clean Si(100)-p(2×2) surface with asymmetric dimers, N atom (bonded to 2 C and Hf; one of 2 alike) of intact adsorbed Hf(NEtMe)4, at a coverage of 0.42/nm² by PBEsol ΔSCF on r²SCAN+rVV10 geometries (remark: its lab check passed, but had no case like this) → N 1s core-level binding energy (CLBE, from the surface's pre-adsorption vacuum level, aligned to one measured peak) 403.14 eV
bare Si0.5Ge0.5(100)-p(2×2) with asymmetric dimers, one impact of a neutral 50 eV Ar atom, incident at 30° from the normal, on a line that passes 1.60 Å from Ge 1.5 Å below the top and 0.75 Å from Ge 2.9 Å below the top, slab at 0 K by r²SCAN molecular dynamics (remark: not checked against measurements; one trajectory, not a mean) → number of unhealed bond breaks in the slab 0.00
the aqueous cleavage of the Sn-O bond of Sn(OH)3-OSn(OH)3 (a cluster model of SnO2) by H2O2 (keeping its O-O bond), 3 further explicit waters, etchant at 1 mol/L, a path on which the metal first binds the new group by ωB97M-V/SMD//B3LYP-D4 (remark: this method missed its lab check; the metal has fewer neighbors than in many solids, so may react far more easily than its film; the metal may hold too few waters; ωB97M-V's barriers on metals are below measured ones; forms with a further bridge, which can be much lower, were left out) → gas-phase ΔEel part of the activation Gibbs energy at 25 °C 39.6 kJ/mol, continuum solvation component of the Gibbs free energy barrier at 25 °C 5.1 kJ/mol, zero-point energy contribution to the Gibbs free energy of activation at 25 °C -2.4 kJ/mol, thermal enthalpy term in the activation free energy at 25 °C -0.6 kJ/mol, entropy term (-TΔS) of the free energy barrier at 25 °C -0.6 kJ/mol
aqueous cleavage of the Si-H bond in SiH(NH2)2-H (cluster model of H-rich nitride or polysilazane) by OH⁻, explicit solvation by 3 further H2O, 1 mol dm⁻³ etchant, by an associative mechanism by LC-ωPBE-D3(BJ)/SMD//B3LYP-D4 (remark: this method missed its lab check; the change with temperature is unreliable) → log10 of the Eyring rate constant per bond (s⁻¹) at 80 °C and 1 M etchant 1.9